r2SCAN meta-GGA gives Ag6F12V (0001) (R-3, no. 148) a work function φ of 6.34 eV.

r2SCAN meta-GGA gives InOSc2 (10-11) (P63/mmc, no. 194) a work function φ of 3.53 eV.

r2SCAN meta-GGA gives Mg4PdY (0 1 2) (Pmma, no. 51) a work function φ of 3.61 eV.

r2SCAN meta-GGA predicts that OsPt3Sc4 (1 0 3) (P4/mmm, no. 123) has a work function φ of 3.73 eV.

r2SCAN meta-GGA gives Nb4Ni4Si7 (5 0 1) (I4/mmm, no. 139) (spin-paired calculation) a work function φ of 4.53 eV.

r2SCAN meta-GGA predicts that B4Fe2Ti (1 1 2) (Immm, no. 71) has a work function φ of 4.73 eV.

r2SCAN meta-GGA predicts that the (001) surface of Mo5Ge3 (I4/mcm) has a work function φ of 4.32 eV.

r2SCAN meta-GGA gives the (01-18) surface of Ti5Si2N3 (R-3m) a work function φ of 3.44 eV.